Calculated properties

| Formula | Case | Method | Remark | Result |
|---|---|---|---|---|
| stepped H-covered Si(001)-(2×1) with SB steps of the rebonded type | reaction SnH4(g) + H* → SnH3* + H2(g) (exchange with a surface group; the two bonds swap partners) at a surface Si atom that is rebonded to a step, 4.73 nm² cell | r²SCAN+rVV10 | - | zero-point vibrational energy (ZPVE) correction to the barrier height, measured from the adsorbed state -0.02 eV; ΔE_ZPE of the TS with respect to the separated reactants 0.01 eV; zero-point vibrational contribution to ΔE_ads in the pre-reaction state 0.02 eV; ZPE(separated products) − ZPE(separated reactants) -0.09 eV |
| Hf(OMe)4 adsorbed on amorphous SiO2 with 4.1 OH per nm² | coverage 0.69 per nm², intact | RPBE-D3//r²SCAN+rVV10 | the same calculation in r2SCAN+rVV10 missed its lab check; one small patch, and a learned potential made the glass; counts from the monomer, though the vapour can be largely dimers; the surface is metastable, as it has a lower form | adsorption energy, negative when adsorption is favourable -1.00 eV |